half-monolayer (2×1) phase of O in triply coordinated sites on Mo(110), surface Mo atom (bonded to O and 10 Mo, and to C of the adsorbate; 1.2 Å below the adsorbate-free surface's top heavy atom) beside intact adsorbed 3-hexyne, surface concentration Γ = 0.89 nm⁻²
functional: r2SCAN on r2SCAN+rVV10 geometries
remark: a bond of the surface opens
Bader charge of Mo (ground state): 0.56 e
Bader charge of Mo (with the core hole, counting its charge): 0.08 e